First-principles data

| compound | case | functional | net IAO charge on the outer-sphere waters [e] |
|---|---|---|---|
| [Mo(C5H7O2)(H2O)4]2+ (solvent: water) | octahedral, quartet, ligand bound by 2 carbonyl O; ligand, in any protonation state: acetylacetonate | ωB97M-V/SMD//B3LYP-D4 with 12 explicit outer waters | 0.63 |
| aqueous [Mn(C6H6O7)(H2O)3] complex | octahedral, sextet, ligand bound by 1 alcohol OH and 2 carboxyl O, protonated at carboxyl O and coordinated alcohol O; ligand, in any protonation state: citrate | ωB97M-V/SMD//B3LYP-D4 with 12 explicit outer waters | 0.15 |